{"compound": "C₂H₅IN₆PbS", "space_group": "P2₁/c", "method": "r2SCAN+rVV10", "B/G": 2.67, "longitudinal sound velocity v_L [km/s]": 3.00, "shear wave velocity [km/s]": 1.50, "average elastic wave velocity v_m [km/s]": 1.68, "Debye temp. [K]": 210, "κ_min [W m⁻¹ K⁻¹]": 0.59}
{"compound": "AuAgPdLa", "space_group": "R3m", "method": "r2SCAN", "V_zz at the La nucleus [×10²¹ V/m²]": -5.67, "La quadrupolar asymmetry parameter η_Q": 0.00, "magnitude of e²qQ/h at the La site [MHz]": 28.3, "La NQR frequency ν_NQR (highest line) [MHz]": 6.05, "V_zz at the Pd nucleus [×10²¹ V/m²]": 9.95, "Pd quadrupolar asymmetry parameter η_Q": 0.00}
{"compound": "Pt₃FeSb₈", "space_group": "P2/m", "method": "r2SCAN", "bulk modulus B [GPa]": 102}
{"compound": "RbFr₄Br₄", "space_group": "I4/m", "method": "r2SCAN+rVV10", "minimum rubidium–bromine bond distance d_min [angstrom]": 3.45, "minimum francium–bromine bond distance d_min [angstrom]": 3.67}
{"compound": "NpPdAgO₆", "space_group": "C2/c", "method": "r2SCAN", "E_form [eV per atom]": -1.46}
{"compound": "CaCuPuS3", "space_group": "Cmcm", "method": "r2SCAN", "centre of gravity of the occupied S 3p states with respect to the top of the valence band [eV]": -3.67}
{"compound": "orthorhombic perovskite OsSrO₃", "method": "r2SCAN", "elastic tensor component C44 [GPa]": 62.6, "elastic tensor component C55 [GPa]": 106, "elastic tensor component C66 [GPa]": 63.8}
{"compound": "Ga₂Ru₃Y₅", "space_group": "I2₁3", "method": "r2SCAN", "ε_2^inter(0.5 eV)": 45, "ε_2^inter(0.75 eV)": 32, "ε_2^inter(1 eV)": 29, "ε_2^inter(1.25 eV)": 25, "ε_2^inter(1.5 eV)": 22, "ε_2^inter(2 eV)": 22}
{"compound": "InAu₄Sb", "space_group": "P2/c", "method": "r2SCAN", "absorption cross section per unit volume of a small sphere in water from 400 to 700 nm [μm²/μm³]": 17, "absorption cross section per unit volume of a small sphere in water from 700 to 1350 nm [μm²/μm³]": 2.8}
{"compound": "CuHgSCl", "space_group": "Pbam", "method": "r2SCAN+rVV10", "average electron effective mass [m_e]": 0.33}
{"compound": "Al₃Mn₂", "space_group": "I4/mmm", "method": "r2SCAN", "free-carrier plasma frequency [eV]": 3.96, "v_F,rms [×10⁵ m/s]": 4.96, "electrical resistivity times electron MFP [×10⁻¹⁶ Ω m²]": 16.9, "smallest principal plasma frequency [eV]": 2.52, "Drude plasma energy (maximum over directions) [eV]": 4.50, "product of resistivity and electron mean free path along the most favourable axis [×10⁻¹⁶ Ω m²]": 13.4}
{"compound": "RuCd₂Na₃O₆", "space_group": "C2/m", "method": "r2SCAN", "average electron effective mass [m_e]": 2.70}